Calculated properties

As on O's site in Zn2SnO4 in P4122 (on the 8d site with 3 Zn + 1 Sn neighbours at a mean 2.04 Å) was studied in HSE06, where its shortest As–Zn separation, defect charge -1 equals 2.28 angstrom and its off-centre displacement of the As atom at charge -1 equals 0.35 angstrom.